Calculated properties

* K₅Se₅U [C2/m]: r2SCAN+rVV10 hole effective mass along the b axis 6.3 m₀, effective mass of holes at an angle of 22° to [101] 29 m₀, effective mass of holes at an angle of 8° to [10−1] 42 m₀
* La2Ag4InAl3 [P-4m2]: r2SCAN La 5d partial density of states at the Fermi level per eV per La atom 1.27, La 4f partial density of states at the Fermi level per eV per La atom 0.094, Ag 4d partial density of states at the Fermi level per eV per Ag atom 0.088, In 5s partial density of states at the Fermi level per eV per In atom 0.034, In 5p partial density of states at the Fermi level per eV per In atom 0.44, Al 3p partial density of states at the Fermi level per eV per Al atom 0.69
* FeNi₅Pd₆ [P2/m]: r2SCAN formation enthalpy -0.01 eV per atom
* AuPt₉Ti₂ [P4/mmm]: r2SCAN mean Bader basin volume V_Bader of Ti 8.7 Å³, mean Bader basin volume V_Bader of Pt 16.7 Å³, mean Bader basin volume V_Bader of Au 16.1 Å³
* PdZrTe3 [P21/m]: r2SCAN+rVV10 mean net atomic charge of Pd from Bader analysis -0.35 e, mean net atomic charge of Zr from Bader analysis 1.70 e, mean net atomic charge of Te from Bader analysis -0.45 e
* K₂Co(C₂O₄)₂·6H₂O [P2₁/c]: r2SCAN+U+rVV10 hole effective mass along the a axis 8.0 m₀, hole effective mass along the b axis 11 m₀
* La3BiN [P63/mmc]: r2SCAN+rVV10 mean Bader basin volume V_Bader of La 24.8 Å³, mean Bader basin volume V_Bader of Bi 44.3 Å³, mean Bader basin volume V_Bader of N 13.6 Å³
* Al₃Cu₂NiScZr₂ [Amm2]: r2SCAN per-atom electron population of the occupied Cu(3d) states 9.6, band center ε_3d − EF of occupied Cu states -3.52 eV, per-atom electron population of the occupied Al(3p) states 2.6, band center ε_3p − EF of occupied Al states -2.87 eV
* Mg4FeO5 [P-1]: r2SCAN+U single-crystal elastic constant C11 339 GPa, single-crystal elastic constant C12 73.3 GPa, single-crystal elastic constant C13 93.2 GPa, single-crystal elastic constant C22 349 GPa, single-crystal elastic constant C23 91.9 GPa, single-crystal elastic constant C33 312 GPa
* Ba2Fe2AlF11 [P32]: r2SCAN+U ratio of bulk to shear moduli (K/G) 2.83, longitudinal sound velocity vL 4.25 km s⁻¹, transverse wave speed cT 2.08 km s⁻¹, mean sound velocity vm 2.34 km s⁻¹, TD 290 K, minimum lattice thermal conductivity 0.81 W/(m K)
* Cu₂SbSc₅ [I4/mcm]: r2SCAN distance between the nearest scandium and copper atoms 2.71 angstrom, distance between the nearest scandium and antimony atoms 3.00 angstrom
* Ca₂Ni₂Zn₃ [C2/m]: r2SCAN density of electronic states at εF 0.51 per eV per atom